compound & system & theory & remark & Ta 4f7/2 chemical shift referenced to the substrate's own Ta 4f7/2 line [eV] & Ta 4f7/2 CLS in the initial-state approximation, relative to the substrate peak [eV] & final-state term of ΔE$_B$(Ta 4f7/2) relative to the substrate peak [eV] \\
\hline
bare, distorted (100) surface of cubic TaN & surface Ta atom (bonded to 5 N, and to N of the adsorbate; 0.5 Å below the adsorbate-free surface's top heavy atom) beside reacted SiMe3(NMe2) (split into C3H9Si (on N) and C2H6N (on Ta)), adsorbed at a surface density of 0.65 × 10¹⁴ per cm² & r²SCAN ΔSCF on r²SCAN+rVV10 geometries & its lab check passed, but had no case like this; the thin slab distorts; the surface is metastable, as it has a lower form; the slab is probably too thin, so it may be 0.4 eV off; other products may be lower & -0.15 & -0.25 & 0.10 \\